First-principles data

optB86b-vdW run on AgCuV2O4 in P-6m2 (remark: doubtful: it includes the strain energy of another functional's geometry) finished: formation energy = -1.7 eV/atom
r²SCAN run on NaAlSe2 in I-42d finished: formation energy = -1.2 eV/atom
r²SCAN run on TiSiC2 in Pmc21 finished: formation energy = -0.3 eV/atom
GGA-PBEsol run on Hg5SSe4 in R3m finished: formation energy = -0.2 eV/atom
DFT-LDA run on In2PbF4 in I4/mmm finished: formation energy = -2.1 eV/atom
GGA-PBEsol run on CaMnF6 in R-3m finished: formation energy = -2.9 eV/atom
r²SCAN run on SrEuIr4Ge4 in Cmmm finished: formation energy = -0.8 eV/atom
r²SCAN run on scheelite-type zirconium silicate finished: formation energy = -3.4 eV/atom [lab value: ZrSiO4 (zircon, I41/amd): formation enthalpy = -2033.4 kJ/mol (298 K)]
MS-B86bl run on Hf2GaC in R-3m (remark: doubtful: it includes the strain energy of another functional's geometry) finished: formation energy = -0.8 eV/atom
DFT-LDA run on Cd2Zn3SeTe4 in R3m (remark: doubtful: it includes the strain energy of another functional's geometry) finished: formation energy = -0.3 eV/atom
r²SCAN run on Gd2MnNi2 in Immm finished: formation energy = -0.3 eV/atom
MS0 run on CaMn2As2 in P21/m (remark: doubtful: it includes the strain energy of another functional's geometry) finished: formation energy = -0.5 eV/atom
HSE run on MgCu2Ga in Fm-3m finished: formation energy = -0.2 eV/atom
WC run on ZrTiCSe in P-6m2 (remark: doubtful: it includes the strain energy of another functional's geometry) finished: formation energy = -1.2 eV/atom
PET-OMAD-S (machine-learned potential) run on NaIrSe2 in R-3m finished: formation energy = -0.6 eV/atom
r2SCAN+SOC run on sodium selenoantimonate in I-42m finished: formation energy = -0.8 eV/atom
GGA-PBEsol run on V3Mo3Ge2Si in P-62m finished: formation energy = -0.3 eV/atom
r²SCAN run on MgBe2Se3 in Cc finished: formation energy = -1.1 eV/atom
r²SCAN run on SrZnSi3 in I4mm finished: formation energy = -0.2 eV/atom
SevenNet-l3i5 (machine-learned potential) run on KNa2CuO2 in I4/mmm finished: formation energy = -1.1 eV/atom
SCAN run on Zr3NbO8 in P-43m finished: formation energy = -3.5 eV/atom
rev-vdW-DF2 run on AgCuIn2SeS3 in P1 (remark: doubtful: it includes the strain energy of another functional's geometry) finished: formation energy = -0.5 eV/atom
GGA-PBEsol run on YSc3In2N6 in P2/m finished: formation energy = -1.2 eV/atom
AM05 run on Ge7Si in R3m (remark: doubtful: it includes the strain energy of another functional's geometry) finished: formation energy = 0.0 eV/atom
HSE run on NaAgF2 in P63/mmc (remark: doubtful: it includes the strain energy of another functional's geometry) finished: formation energy = -2.0 eV/atom
optB86b-vdW run on Nb2MoO8 in P1 (remark: doubtful: it includes the strain energy of another functional's geometry) finished: formation energy = -2.6 eV/atom
r2SCAN+D3(BJ)-ATM run on Na2CdSnS4 in I-4 finished: formation energy = -1.0 eV/atom
GGA-PBEsol run on K2TiO3 in Imm2 finished: formation energy = -2.4 eV/atom [lab value: K2TiO3 (Cmcm): formation enthalpy = -1610 kJ/mol, or -2.781 eV/atom]
PET-OMat-S (machine-learned potential) run on HfCo2B2 in I4/mmm finished: formation energy = -0.7 eV/atom
r²SCAN run on HgPbF6 in R-3 finished: formation energy = -1.9 eV/atom
HSE run on SrMg2P2 in I4/mmm finished: formation energy = -0.9 eV/atom
DFT-LDA run on Zr3S5Se in Cm (remark: doubtful: it includes the strain energy of another functional's geometry) finished: formation energy = -1.6 eV/atom